La2Sn2O7 [Fd-3m], As substituting for O (next to 4 La), 1 in 28 by DFT-r2SCAN → lattice parameter a 10.85 angstrom, average nearest-neighbor distance at the 4-coordinate dopant site 2.575 angstrom, per-atom volume change ΔV/V0 3.401 %
potassium cadmium tin phosphide (K2Cd3SnP4) [No. 8] by DFT-r2SCAN → lattice parameter a 17.77 angstrom, b-axis length 4.313 angstrom, unit-cell edge length c 7.498 angstrom, density ρ 4.194 g/cc, mean distance to the closest neighbouring atom 2.699 angstrom, conventional unit-cell parameter β 114.9 deg
SrV2P4O14 [P-1] by DFT-r2SCAN → lattice parameter a 4.812 angstrom, b-axis length 7.138 angstrom, unit-cell edge length c 7.871 angstrom
intermetallic Au5Cu [No. 189] by DFT-r2SCAN → lattice parameter a 4.959 angstrom, unit-cell edge length c 4.714 angstrom
CaMg4Pd2 [P42/mnm] by DFT-r2SCAN → lattice parameter a 8.166 angstrom, unit-cell edge length c 4.412 angstrom
intermetallic Nb13Rh3 [No. 38] by DFT-r2SCAN → lattice parameter a 6.554 angstrom, b-axis length 9.187 angstrom, unit-cell edge length c 9.123 angstrom
SiSn [Pmm2], C substituting for Sn (site 4 of 6), 16.7% C by DFT-r2SCAN → lattice parameter a 3.979 angstrom, b-axis length 4.108 angstrom, unit-cell edge length c 17.53 angstrom, average nearest-neighbor distance at the 4-coordinate dopant site 2.316 angstrom, per-atom volume change ΔV/V0 -11.66 %
ZrSn3S4Se4 [Cm], Al substituting for Sn (next to 2 S and 4 Se), 1 in 6 by DFT-r2SCAN → lattice parameter a 13.10 angstrom, b-axis length 7.395 angstrom, unit-cell edge length c 7.582 angstrom, average nearest-neighbor distance at the 6-coordinate dopant site 2.554 angstrom, per-atom volume change ΔV/V0 -2.378 %
Ba2PtPd [P21/m] by DFT-r2SCAN → lattice parameter a 6.229 angstrom, b-axis length 4.678 angstrom, density ρ 7.977 g/cc, mean distance to the closest neighbouring atom 3.055 angstrom, conventional unit-cell parameter β 110.7 deg, minimum distance between any two atoms 2.852 angstrom
tiemannite (mercury selenide), Ge_Hg center, site fraction 1/16 by DFT-r2SCAN → lattice parameter a 6.191 angstrom, average nearest-neighbor distance at the 4-coordinate dopant site 2.673 angstrom, per-atom volume change ΔV/V0 0.364 %
MnGaGe [P4/nmm], Pt substituting for Ge, 1 in 8 by DFT-PBEsol → lattice parameter a 3.858 angstrom, unit-cell edge length c 5.850 angstrom, average nearest-neighbor distance at the 9-coordinate dopant site 2.577 angstrom, per-atom volume change ΔV/V0 0.719 %
hafnium zirconium tantalum sulfide (HfZrTaS6) [No. 149] by r2SCAN+D3(BJ) → lattice parameter a 6.134 angstrom, unit-cell edge length c 5.874 angstrom
cadmium zinc telluride (CdZnTe2) [No. 160], -3% biaxial strain in the (0001) plane ({111} of the parent cubic lattice) by DFT-PBEsol → lattice parameter a 4.289 angstrom, unit-cell edge length c 22.41 angstrom
Cd4P7Te [No. 1], long dopant–dopant distance by DFT-r2SCAN → lattice parameter a 7.643 angstrom, b-axis length 7.683 angstrom, unit-cell edge length c 10.17 angstrom, minimum distance between the two tellurium atoms 3.985 angstrom
barium disilicide [No. 62], O_Si center (site 2 of 3), site fraction 1/16 by DFT-PBEsol → lattice parameter a 8.776 angstrom, b-axis length 6.656 angstrom, unit-cell edge length c 11.28 angstrom, average nearest-neighbor distance at the 3-coordinate dopant site 1.953 angstrom, per-atom volume change ΔV/V0 -0.840 %
Ga8P7As [Fmm2] by DFT-r2SCAN → lattice parameter a 7.748 angstrom, b-axis length 15.49 angstrom, unit-cell edge length c 10.95 angstrom